| Formula | Case | Functional | Remark | Result |
|---|---|---|---|---|
| amorphous Si40C44H60 (SiC:H, [H] = 42 at.%) | reaction Si-Si + H2 → Si-H + H-Si of one molecule with one Si-Si bond, at one 2.4 Å bond picked as typical, with the attacked Si bonded to 3 C and 1 Si, and the leaving Si to 1 H, 1 C and 2 Si at angles of 106°, 107° and 115° to the bond | r2SCAN+rVV10 | the glass is a bond-switching model; the highest of 2 saddles; a higher saddle may lie on the way | calculated gap of the cell at Γ (at the transition state) 2.50 eV |
| amorphous Al2O3 | reaction Al-O + NH3 → Al-NH2 + H-O of one molecule with one Al-O bond, at one 1.75 Å bond picked for a low product, with the attacked Al bonded to 4 O, and the leaving O to 2 Al at an angle of 141° to the bond | PBE0-D3(BJ) on r2SCAN+rVV10 geometries | a learned potential made the glass | calculated gap of the cell at Γ (before the molecule comes) 6.23 eV |
| Si27C18O45H54 model of porous organosilicate glass (SiCOH) with two methyls for every three silicon atoms | reaction Si-O + HCl → Si-Cl + H-O of one molecule with one Si-O bond, cleavage of one 1.63 Å bond chosen for a low-lying product, between an attacked Si bonded to 3 O and 1 C and a leaving O bridging 2 Si at an angle of 151° | PBE0-D3(BJ) on r2SCAN+rVV10 geometries | the glass is a bond-switching model | calculated gap of the cell at Γ (before the molecule comes) 7.77 eV; calculated gap of the cell at Γ (with the molecule beside it, before it reacts) 7.81 eV; calculated gap of the cell at Γ (at the transition state) 6.98 eV; calculated gap of the cell at Γ (in the product) 7.76 eV |
| FSG (SiOF) with 7 at.% F (modeled as Si36F8O68) | reaction Si-O + NH3 → Si-NH2 + H-O of one molecule with one Si-O bond, attack on Si bonded to 1 F and 3 O, at one 1.61 Å bond chosen for a low-energy TS, the leaving O linking 2 Si at 135° | PBE0-D3(BJ) on r2SCAN+rVV10 geometries | the glass is a bond-switching model | calculated gap of the cell at Γ (before the molecule comes) 8.41 eV; calculated gap of the cell at Γ (with the molecule beside it, before it reacts) 7.94 eV; calculated gap of the cell at Γ (at the transition state) 7.41 eV; calculated gap of the cell at Γ (in the product) 6.91 eV |
| H-containing amorphous SiOCN (11 at.% H, simulated as Si40O40N18C10H14) | reaction Si-N + H2 → Si-H + H-N of one molecule with one Si-N bond, at one 1.74 Å bond picked for a low transition state, with the attacked Si bonded to 1 O, 1 N and 2 C, and the leaving N to 1 H and 2 Si at angles of 113° and 121° to the bond | PBE0-D3(BJ) on r2SCAN+rVV10 geometries | the glass is a bond-switching model; the highest of 2 saddles | calculated gap of the cell at Γ (at the transition state) 6.23 eV |
| hydrogenated amorphous silicon carbonitride (SiCN:H) with 39% H (modelled as Si36N22C28H54) | reaction Si-H + HF → Si-F + H2 of one molecule with one Si-H bond, at one 1.49 Å bond picked for a low transition state, with the attacked Si bonded to 1 H, 2 N and 1 C, and the leaving H to 1 Si | PBE0-D3(BJ) on r2SCAN+rVV10 geometries | the glass is a bond-switching model | calculated gap of the cell at Γ (before the molecule comes) 5.49 eV; calculated gap of the cell at Γ (with the molecule beside it, before it reacts) 5.58 eV; calculated gap of the cell at Γ (in the product) 5.59 eV |
| amorphous CaMgSi2O6 | reaction Mg-O + H2O → Mg-OH + H-O of one molecule with one Mg-O bond, at one 2.02 Å bond picked for a low transition state and for a low product, with the attacked Mg bonded to 5 O, and the leaving O to 1 Si, 1 Mg and 1 Ca at angles of 88° and 118° to the bond | PBE0-D3(BJ) on r2SCAN+rVV10 geometries | a learned potential made the glass; the attacked bond doesn't fully break | calculated gap of the cell at Γ (at the transition state) 6.60 eV; calculated gap of the cell at Γ (in the product) 6.60 eV |
| phosphosilicate glass (P/Si molar ratio 0.125, simulated as Si32P4O74) | reaction P-O + NH3 → P-NH2 + H-O of one molecule with one P-O bond, at one 1.58 Å bond selected for low product energy, attacked P coordinated by 4 O, leaving O by 1 P and 1 Si, P–O–Si angle 147° | PBE0-D3(BJ) on r2SCAN+rVV10 geometries | the glass is a bond-switching model | calculated gap of the cell at Γ (before the molecule comes) 7.85 eV; calculated gap of the cell at Γ (with the molecule beside it, before it reacts) 7.82 eV; calculated gap of the cell at Γ (in the product) 7.75 eV |
| Zr2Al2O7 with an amorphous structure | reaction Zr-O + H2O → Zr-OH + H-O of one molecule with one Zr-O bond, one representative site: d(Zr–O) = 2.28 Å, attacked Zr neighbors 8 O, leaving O neighbors 2 Al + 2 Zr, ∠Zr–O–X = 99°, 102°, 135° from this bond | PBE0-D3(BJ) on r2SCAN+rVV10 geometries | a learned potential made the glass; the attacked bond doesn't fully break | calculated gap of the cell at Γ (in the product) 5.90 eV |
| InGaZnO4 with an amorphous structure | reaction Zn-O + H2O → Zn-OH + H-O of one molecule with one Zn-O bond, at one 2.06 Å bond picked as typical, with the attacked Zn bonded to 5 O, and the leaving O to 1 Ga, 1 Zn and 2 In at angles of 95°, 104° and 125° to the bond | r2SCAN+rVV10 | a learned potential made the glass | calculated gap of the cell at Γ (before the molecule comes) 1.32 eV |
| AlN with an amorphous structure | reaction Al-N + HF → Al-F + H-N of one molecule with one Al-N bond, one reaction site selected for a low transition state, bond length 2.09 Å, 4 N on the attacked Al, 4 Al on the leaving N, angles to that bond at N of 107°, 107° and 130° | PBE0-D3(BJ) on r2SCAN+rVV10 geometries | a learned potential made the glass; the molecule falls apart with no barrier | calculated gap of the cell at Γ (in the product) 4.48 eV |
| amorphous SiO2 (OH/Si = 1/6, modeled as Si36O75H6) | reaction Si-O + HCl → Si-Cl + H-O of one molecule with one Si-O bond, one bond chosen as representative, 1.59 Å long, coordination 4 O at the attacked Si and 2 Si at the leaving O, angle at that O 172° | PBE0-D3(BJ) on r2SCAN+rVV10 geometries | the glass is a bond-switching model | calculated gap of the cell at Γ (before the molecule comes) 8.26 eV; calculated gap of the cell at Γ (with the molecule beside it, before it reacts) 7.60 eV |
| amorphous HfO2 | reaction Hf-O + HBr → Hf-Br + H-O of one molecule with one Hf-O bond, at one 2.21 Å bond picked for a low transition state, with the attacked Hf bonded to 7 O, and the leaving O to 3 Hf at angles of 93° and 122° to the bond | PBE0-D3(BJ) on r2SCAN+rVV10 geometries | a learned potential made the glass | calculated gap of the cell at Γ (before the molecule comes) 6.33 eV |
| amorphous organosilica (SiCOH) with a quarter of its siloxane linkages replaced by Si-CH2-Si (represented by Si32C16O48H32) | reaction Si-O + H2 → Si-H + H-O of one molecule with one Si-O bond, one bond chosen as representative, 1.63 Å long, coordination 4 O at the attacked Si and 2 Si at the leaving O, angle at that O 144° | PBE0-D3(BJ) on r2SCAN+rVV10 geometries | the glass is a bond-switching model | calculated gap of the cell at Γ (before the molecule comes) 7.01 eV; calculated gap of the cell at Γ (with the molecule beside it, before it reacts) 7.10 eV; calculated gap of the cell at Γ (at the transition state) 6.82 eV; calculated gap of the cell at Γ (in the product) 7.04 eV |
| hydrogenated amorphous silicon carbon nitride (SiCN:H) with 21 at.% H (model composition Si46N32C26H28) | reaction Si-N + HF → Si-F + H-N of one molecule with one Si-N bond, for one typical Si–N bond of length 1.79 Å, Si bound to 3 N and 1 C, departing N bound to 3 Si, Si–N–Si angles of 116° and 120° to this bond | PBE0-D3(BJ) on r2SCAN+rVV10 geometries | the glass is a bond-switching model; this glass's gap and easiest reactions may be those of defects; the attacked bond doesn't fully break; a higher saddle may lie on the way | calculated gap of the cell at Γ (at the transition state) 4.66 eV |
| GeS2 with an amorphous structure | reaction S-S + HF → S-F + H-S of one molecule with one S-S bond, at one 2.05 Å bond picked for a low transition state and as typical, with the attacked S bonded to 1 S and 1 Ge, and the leaving S to 1 S and 1 Ge at an angle of 100° to the bond | PBE0-D3(BJ) on r2SCAN+rVV10 geometries | a learned potential made the glass; the highest of 2 saddles; a higher saddle may lie on the way | calculated gap of the cell at Γ (at the transition state) 2.61 eV |
| Si2N2O with an amorphous structure | reaction Si-O + HBr → Si-Br + H-O of one molecule with one Si-O bond, scission of a representative 1.63 Å bond, with 2 O and 2 N around the attacked silicon and 2 Si subtending 135° at the leaving oxygen | PBE0-D3(BJ) on r2SCAN+rVV10 geometries | a learned potential made the glass; the highest of 2 saddles | calculated gap of the cell at Γ (at the transition state) 5.12 eV |
| hydrogenated silicon nitride glass (SiN:H, H atomic fraction 20%) represented by Si44N62H26 | reaction Si-H + CH3OH → Si-OCH3 + H2 of one molecule with one Si-H bond, scissile bond 1.47 Å, one site picked for a low-lying TS, Si reaction center bound to 1 H and 3 N, departing H bound to 1 Si | r2SCAN+rVV10 | the glass is a bond-switching model | calculated gap of the cell at Γ (before the molecule comes) 4.00 eV; calculated gap of the cell at Γ (with the molecule beside it, before it reacts) 4.17 eV; calculated gap of the cell at Γ (at the transition state) 4.01 eV; calculated gap of the cell at Γ (in the product) 3.97 eV |
| In2O3 with an amorphous structure | reaction In-O + H2O → In-OH + H-O of one molecule with one In-O bond, for one 2.19 Å In–O linkage taken as typical, its attacked In having 6 bonds to O and its outgoing O bridging 4 In at 98°, 106° and 108° to the linkage | PBE0-D3(BJ) on r2SCAN+rVV10 geometries | a learned potential made the glass; the molecule falls apart with no barrier; the attacked bond doesn't fully break | calculated gap of the cell at Γ (in the product) 2.87 eV |
| amorphous Al2SiO5 | reaction Si-O + NH3 → Si-NH2 + H-O of one molecule with one Si-O bond, at one 1.6 Å bond picked for a low product, with the attacked Si bonded to 4 O, and the leaving O to 1 Si and 1 Al at an angle of 156° to the bond | PBE0-D3(BJ) on r2SCAN+rVV10 geometries | a learned potential made the glass; the highest of 3 saddles; a higher saddle may lie on the way | calculated gap of the cell at Γ (at the transition state) 6.26 eV |
| BPSG (Si28B6P4O75 model, Si:B:P = 14:3:2) | reaction Si-O + H2 → Si-H + H-O of one molecule with one Si-O bond, single site chosen for a low-energy product: bond length 1.62 Å, Si under attack bound to 4 O, departing O bound to 1 B and 1 Si with a bond angle of 121° | r2SCAN+rVV10 | the glass is a bond-switching model | calculated gap of the cell at Γ (before the molecule comes) 5.78 eV; calculated gap of the cell at Γ (with the molecule beside it, before it reacts) 5.49 eV; calculated gap of the cell at Γ (at the transition state) 5.55 eV; calculated gap of the cell at Γ (in the product) 5.56 eV |
| amorphous MgSiO3 | reaction Si-O + H2O → Si-OH + H-O of one molecule with one Si-O bond, at one 1.62 Å bond picked as typical, with the attacked Si bonded to 4 O, and the leaving O to 1 Si and 2 Mg at angles of 98° and 130° to the bond | PBE0-D3(BJ) on r2SCAN+rVV10 geometries | a learned potential made the glass | calculated gap of the cell at Γ (before the molecule comes) 6.43 eV; calculated gap of the cell at Γ (with the molecule beside it, before it reacts) 6.57 eV |
| amorphous carbon-doped silicon oxide (SiCOH) with a methyl/Si molar ratio of one third (represented by Si30C10O55H30) | reaction Si-CH3 + H2O → Si-OH + CH4 of one molecule with one Si-CH3 bond, one site picked for a low-lying product, d(Si–C) = 1.83 Å, attacked Si bound to 3 O + 1 C, leaving C to 3 H + 1 Si, ∠Si–C–X = 109°, 112°, 113° | PBE0-D3(BJ) on r2SCAN+rVV10 geometries | the glass is a bond-switching model | calculated gap of the cell at Γ (before the molecule comes) 7.95 eV; calculated gap of the cell at Γ (with the molecule beside it, before it reacts) 7.60 eV; calculated gap of the cell at Γ (at the transition state) 7.22 eV; calculated gap of the cell at Γ (in the product) 8.05 eV |
| silicon-rich amorphous SiN:H containing 13 at.% hydrogen (modeled as Si52N56H16) | reaction Si-H + H2O → Si-OH + H2 of one molecule with one Si-H bond, one representative bond, length 1.48 Å, reacting Si center with 1 H and 3 N neighbors, departing H with 1 Si | PBE0-D3(BJ) on r2SCAN+rVV10 geometries | the glass is a bond-switching model | calculated gap of the cell at Γ (before the molecule comes) 3.99 eV; calculated gap of the cell at Γ (with the molecule beside it, before it reacts) 3.97 eV; calculated gap of the cell at Γ (at the transition state) 3.98 eV; calculated gap of the cell at Γ (in the product) 4.02 eV |